Simulation summary

ZnSe with 10^15.87 nitrogen dopant atoms per cubic centimetre, synthesized at 1000 °C with the anion share set to 0.45 by HSE (33% exact exchange) defect energies with mass action -> log₁₀ of the valence-band hole concentration in cm⁻³ 15.87, log10 of the compensating charge concentration in cm⁻³ 12.87